DFT results

Compound & Symmetry & Theory & Result \\
\hline
Ir1 La1 P2 Ru1 & I-4m2, tetragonal & r²SCAN & elastic stiffness constant C$_{11}$ 297 GPa; elastic stiffness constant C$_{12}$ 122 GPa; elastic stiffness constant C$_{13}$ 80.0 GPa; elastic stiffness constant C$_{33}$ 151 GPa; elastic stiffness constant C$_{44}$ 14.3 GPa; elastic stiffness constant C$_{66}$ 144 GPa \\
Ba1 O8 V2 Zr1 & C2/m, monoclinic & r²SCAN & minimum vanadium–oxygen bond distance d$_{min}$ 1.65 Å; minimum zirconium–oxygen bond distance d$_{min}$ 2.06 Å; minimum barium–oxygen bond distance d$_{min}$ 2.75 Å \\
N4 O2 Sr3 Ta2 & I4/mmm, tetragonal & r²SCAN & interband transition threshold 1.28 eV; solar absorptance α$_s$ (opaque) 76 %; visible light transmittance of a 10 nm film 71 %; width of the hyperbolic region 0.05 eV; avg. Im ε$_{inter}$ for λ from 800 to 2500 nm 0.80 \\
spinel MgRh$_2$O$_4$ & - & r²SCAN & ratio of bulk modulus to shear modulus 3.26; longitudinal sound velocity 6.51 km/s; v$_t$ 3.04 km/s; average sound speed v$_{avg}$ 3.42 km/s; θ$_D$ 455 K; glass limit of κ$_{lat}$ 1.4 W/m-K \\
Cl8 Li1 Na4 V1 & Cmmm, orthorhombic & r²SCAN+U & hole effective mass along [010] 6.6 m0; m*$_h$,a 11 m0; effective hole mass along the crystallographic c axis 16 m0 \\
Sc6IrAs2 & P-62m & r²SCAN & Bader partial charge averaged over Sc sites 1.36 e; Bader partial charge averaged over Ir sites -3.76 e; Bader partial charge averaged over As sites -2.21 e \\
In1 O8 Pd6 & Fm-3m, cubic & r²SCAN & V/N 14.4 Å³/atom \\
Si1 Ta3 & I-4, tetragonal & r²SCAN & V/N 16.8 Å³/atom \\
Hf2 Ni1 Ru1 Sb2 & I-42d, tetragonal & r²SCAN & 5d-projected electron count per Hf site in the occupied bands 3.0; normalized first moment of the occupied Hf 5d projected density of states about the VBM -2.42 eV; 3d-projected electron count per Ni site in the occupied bands 8.9; normalized first moment of the occupied Ni 3d projected density of states about the VBM -2.43 eV; 4d-projected electron count per Ru site in the occupied bands 7.6; normalized first moment of the occupied Ru 4d projected density of states about the VBM -2.20 eV \\
Pt2 Rb1 Te3 & R-3m, rhombohedral & r²SCAN+rVV10 & elastic stiffness constant C$_{11}$ 78.3 GPa; elastic stiffness constant C$_{12}$ 27.5 GPa; elastic stiffness constant C$_{13}$ 16.3 GPa; elastic stiffness constant C$_{33}$ 26.4 GPa; elastic stiffness constant C$_{44}$ 10.5 GPa; elastic stiffness constant C$_{14}$ -1.9 GPa \\
C4H13N3NiO6V2 & P-1 & r²SCAN+rVV10 & net magnetization 0.07 μB/atom \\
Cu1 I5 Li4 & R3m, rhombohedral & r²SCAN+rVV10 shifted to the HSE06 gap & photon energy at which the direct absorption coefficient reaches 1 μm⁻¹ 3.50 eV; computed energy difference ΔE (absorption onset minus band gap) 0.01 eV; photon energy at which the direct absorption coefficient reaches 10 μm⁻¹ 5.08 eV; linear absorption coefficient (direct transitions, 589 nm) 0.00 per μm; ideal solar cell efficiency for a 0.5 μm thick absorber with direct absorption only 1.2 % \\